orthorhombic Ca2O3Zn (space group Cmc21, No. 36), (100) surface plane, 11.2-Å-thick slab | SevenNet-l3i5+D3(BJ) (machine-learned potential) | surface formation energy 0.96 J m⁻²
tetragonal CuPd2V (space group P4/mmm, No. 123), (110) surface plane, 9.6-Å-thick slab | GGA-PBEsol | surface formation energy 2.10 J m⁻²
tetragonal MgPt5Zn4 (space group P4/mmm, No. 123), (110) surface plane, 8.1-Å-thick slab | SevenNet-0 (machine-learned potential) | surface formation energy 1.24 J m⁻²
monoclinic BiO3Sc (space group P21/c, No. 14), (001) surface plane, 7.5-Å-thick slab | r²SCAN | surface formation energy 0.48 J m⁻²
RhAsS (space group P213), (001) surface, 14.4 Å film | r²SCAN | surface formation energy 1.22 J m⁻²
tetragonal Fr2NbRbTe4 (space group I-42m, No. 121), (100) surface plane, 13.8-Å-thick slab | GGA-PBEsol (remark: doubtful: the cells may differ in a second way, such as a distortion that only some of them made, so their differences needn't come from the stated change) | surface formation energy 0.14 J m⁻²
Ga7Al3 (space group C2/m), (110) surface, 11.5 Å film | HSE (remark: doubtful: it includes the strain energy of another functional's geometry) | surface formation energy 0.57 J m⁻²
monoclinic AuCuF6 (space group P21/c, No. 14), (010) surface plane, 5.5-Å-thick slab | r²SCAN | surface formation energy 0.43 J m⁻²
hexagonal CrRh2 (space group P-62m, No. 189), (10-10) surface plane, 6.1-Å-thick slab | MACE-MPA-0 (machine-learned potential) | surface formation energy 2.04 J m⁻²
hexagonal GeNbPt (space group P-6m2, No. 187), (11-20) surface plane, 10.8-Å-thick slab | HSE (remark: doubtful: it includes the strain energy of another functional's geometry) | surface formation energy 1.72 J m⁻²
monoclinic BiO4Y (space group P2/c, No. 13), (001) surface plane, 8.2-Å-thick slab | r2SCAN+D3(BJ) | surface formation energy 1.36 J m⁻²
tetragonal BIn2P3 (space group I-4m2, No. 119), (100) surface plane, 7.5-Å-thick slab | MACE-MPA-0 (machine-learned potential) | surface formation energy 0.38 J m⁻²
BaSc2S3 (space group P-3m1), (11-20) surface, 7.6 Å film | r²SCAN | surface formation energy 0.82 J m⁻²
tetragonal Al4PtRh3 (space group P4/mmm, No. 123), (110) surface plane, 10.4-Å-thick slab | HSE (remark: doubtful: it includes the strain energy of another functional's geometry) | surface formation energy 1.85 J m⁻²
TiTa2 (space group I4/mmm), (110) surface, 13.9 Å film | r²SCAN | surface formation energy 2.29 J m⁻²
orthorhombic distrontium stannate (space group Cmce, No. 64), (110) surface plane, 13.0-Å-thick slab | HSE | surface formation energy 1.15 J m⁻²
orthorhombic Cd2SeTe (space group Pmn21, No. 31), (100) surface plane, 8.9-Å-thick slab | DFT-LDA (remark: doubtful: it includes the strain energy of another functional's geometry) | surface formation energy 0.36 J m⁻²
orthorhombic Sn2Ta (space group Fddd, No. 70), (010) surface plane, 7.3-Å-thick slab | r2SCAN+SOC (remark: doubtful: it includes the strain energy of another functional's geometry) | surface formation energy 1.30 J m⁻²
LuVO3 (space group Pnma), (001) surface, 7.7 Å film | WC (remark: doubtful: it includes the strain energy of another functional's geometry) | surface formation energy 1.65 J m⁻²
MgNi2Cu3 (space group R-3m), (0001) surface, 18.8 Å film | HSE (remark: doubtful: it includes the strain energy of another functional's geometry) | surface formation energy 1.11 J m⁻²
monoclinic Au2PdSn4 (space group C2/m, No. 12), (110) surface plane, 3.9-Å-thick slab | GGA-PBEsol | surface formation energy 0.79 J m⁻²
orthorhombic GaMg2MnN4 (space group Pmn21, No. 31), (110) surface plane, 8.5-Å-thick slab | HISS (remark: doubtful: it includes the strain energy of another functional's geometry) | surface formation energy 1.37 J m⁻²
tetragonal Cl2Co2O4Sr3 (space group I4/mmm, No. 139), (101) surface plane, 11.4-Å-thick slab | DFT-LDA (remark: doubtful: it includes the strain energy of another functional's geometry) | surface formation energy 1.28 J m⁻²
MgGaAs (space group C2), (100) surface, 3.7 Å film | GGA-PBEsol | surface formation energy 0.52 J m⁻²